Simulation summary

rev-vdW-DF2 gives the band of the Si-O stretch of OH bonded to Hf and Si (mixed with the torsion of OH bonded to Si; 2 modes per cell) at the reacting site before the step Hf-O-H* + HfCl4 → Hf-O-HfCl3* + HCl (earlier: HfCl4 binds at O-H and loses Cl as HCl, then H2O replaces the grafted group's Cl with OH, releasing HCl (three times)) on hydroxylated (101) face of α-cristobalite SiO2 with 4.9 OH nm⁻² present as single silanols (1.6 nm² surface cell) (remark: not checked against measurements) a surface-normal component of the infrared intensity per cell of 18 km/mol.